First-principles data

aqueous cleavage of the Si-As bond of SiH2(OH)-AsH2 (a cluster model of arsenic-doped silicon) by acid hydrolysis with H3O⁺, 3 added explicit waters, c(etchant) = 1 mol/L, along the associative path by PBE0-D3(BJ)/SMD//B3LYP-D4 (remark: this method missed its lab check; no saddle was found, so a constrained structure stands in for it; in ωB97M-V/SMD it lies below a neighboring minimum, so is no barrier from that side; probably too high, as the hydronium must stay beside the bond) → G(TS2) − ΣG(isolated reactants) for the Si–O bond-forming step at 25 °C 65.0 kJ mol⁻¹
aqueous cleavage of the Si-O bond of Si(OH)3-OC(O)CH3 (a cluster model of deposited SiO2) by water, extra explicit H2O: 3, medium: pure water, mechanism: associative by r²SCAN-D4/SMD//B3LYP-D4 (remark: this method missed its lab check; no saddle was found, so a constrained structure stands in for it) → G_rel of transition state 2 (H transfer and Si–O bond rupture, 25 °C, zero at the isolated reactants) 30.4 kJ mol⁻¹
Si(GeH₃)₂(OH)-GeH₃ + HF₂⁻ + NH₄⁺ reaction (aqueous, Si-Ge cleavage, SiGe cluster model), 1 M pre-complexed etchant, +3 explicit H2O, associative route by PBE0-D3(BJ)/SMD//B3LYP-D4 (remark: this method missed its lab check; no saddle was found, so a constrained structure stands in for it) → ΔG of TS2 vs. separated reactants (Si–Ge cleavage, 25 °C) 66.9 kJ mol⁻¹
aqueous cleavage of the Si-O bond of Si(CH₂CH₂CF₃)(OH)₂-OSiH₃ (a cluster model of a low-k film or a silane's monolayer) by H₃PO₄, 3 added explicit waters, c(etchant) = 1 mol/L, along the associative path by ωB97M-V/SMD//B3LYP-D4 (remark: this method missed its lab check; in ωB97M-V/SMD it lies below a neighboring minimum, so is no barrier from that side) → ΔG of TS2 vs. separated reactants (Si–O cleavage, 25 °C) 65.2 kJ mol⁻¹
aqueous-phase scission of the silicon–germanium bond in SiH₂(GeH₃)-GeH₃ (a molecular model for SiGe) by the OH⁻ ion, 4 added explicit waters, c(etchant) = 1 mol/L, along the associative path by ωB97M-V/C-PCM//B3LYP-D4 (remark: this method missed its lab check; no saddle was found, so a constrained structure stands in for it) → ΔG of TS2 vs. separated reactants (Si–Ge cleavage, 25 °C) 34.9 kJ mol⁻¹
SiH₃-SiH₃ + F⁻ in water, Si-Si bond cleavage (cluster model of silicon), 1 further explicit water, etchant at 1 mol/L, associative path by ωB97M-V/SMD//B3LYP-D4 (remark: this method missed its lab check; no saddle was found, so a constrained structure stands in for it; in ωB97M-V/SMD it lies below a neighboring minimum, so is no barrier from that side; with so few waters the separated reactants lie too high, so the etchant seems too reactive) → ΔG‡ of TS2 (Si–Si scission, 25 °C) measured from the separated reactants 37.6 kJ mol⁻¹
aqueous-phase scission of the silicon–nitrogen bond in SiF₃-NHBH₂ (a molecular model for SiBN) by the HF₂⁻ ion, 3 added explicit waters, c(etchant) = 1 mol/L, along the associative path by r²SCAN-D4/SMD//B3LYP-D4 (remark: this method missed its lab check; in ωB97M-V/SMD it lies below a neighboring minimum, so is no barrier from that side) → relative free energy of the second transition structure (H transfer) at 25 °C, with the sum of the isolated reactants set to zero 19.7 kJ mol⁻¹, Gibbs energy of the third transition state relative to the separated reactants (Si-O forms and Si-N breaks, 25 °C) 14.2 kJ/mol
NH₃-assisted Si(NH₂)(OH)₂-NHSiH₃ + H2O reaction (aqueous Si–N cleavage, silicon nitride cluster model), 3 added explicit waters, c(etchant) = 1 mol/L, along the associative path by LC-ωPBE-D3(BJ)/SMD//B3LYP-D4 (remark: this method missed its lab check; in ωB97M-V/SMD it lies below a neighboring minimum, so is no barrier from that side) → relative free energy of the second transition structure (H transfer) at 25 °C, with the sum of the isolated reactants set to zero 9.2 kJ mol⁻¹, relative Gibbs energy of transition state 5 (Si–N scission, 25 °C, separated reactants = 0) 19.5 kJ mol⁻¹